Simulation summary

Crystal  Space group  System  Functional  Result
AlBN₂  P3m1  -  rVV10  theoretical band gap 1.88 eV
InGa2Al2Sb5  Cm  +1.6% biaxial strain in the (010) plane  GGA-PBE  cell volume per atom 32.0 A^3/atom
LiBaP  P-62m  -  MACE-MPA-0 (machine-learned potential)  B0 38 GPa
Si  C2/m  -  GGA-PBEsol  minimum optical phonon frequency ω_min at the Γ point (imaginary modes negative) 66.63 cm⁻¹